First-principles data

DFT (PBEsol) run on Zr9Be8PbSi8Bi (P3m1) finished: net spin moment = 0.00 Bohr magnetons per atom
hybrid DFT (HSE06) run on Cu2BeSiTe4 (Pc) finished: net spin moment = 0.00 Bohr magnetons per atom
HSE06+D3 run on BiMgAsBr2 (R3m) finished: net spin moment = 0.00 Bohr magnetons per atom
DFT (r2SCAN) run on Zr36ReAl17C18 (Amm2) (remark: the magnetic order is undecided) finished: net spin moment = 0.01 Bohr magnetons per atom
DFT (PBEsol) run on Hf2SnN MAX phase finished: net spin moment = 0.00 Bohr magnetons per atom
DFT (r2SCAN) run on ordered Hf0.75Zr0.25C (Cmmm) finished: net spin moment = 0.00 Bohr magnetons per atom
r2SCAN+U run on Ni7OsO8 (Fmm2) finished: net spin moment = 0.00 Bohr magnetons per atom
DFT (r2SCAN) run on ScZr3C3Cl2 (P3m1) finished: net spin moment = 0.00 Bohr magnetons per atom
r2SCAN+rVV10 run on NdAgCl4 (P3) (remark: 4f moments left out) finished: net spin moment = 0.00 Bohr magnetons per atom
optB86b-vdW run on SrLaO(OH)Se (R-3m) finished: net spin moment = 0.00 Bohr magnetons per atom
r2SCAN+rVV10 run on In32GeBi30Te (Cm) finished: net spin moment = 0.00 Bohr magnetons per atom
DFT (r2SCAN) run on CsSiTe2 (I-42m) finished: net spin moment = 0.00 Bohr magnetons per atom
r2SCAN+rVV10 run on Ti4Nb2S9 (P-3m1) (remark: the magnetic order is undecided) finished: net spin moment = 0.07 Bohr magnetons per atom
r2SCAN+rVV10 run on Cs4KAu4Br (P4/mmm) finished: net spin moment = 0.00 Bohr magnetons per atom
DFT (r2SCAN) run on Fe2Pt3Al (P-3m1) finished: net spin moment = 0.00 Bohr magnetons per atom
DFT (r2SCAN) run on Hf5Si3N (P63/mcm) finished: net spin moment = 0.00 Bohr magnetons per atom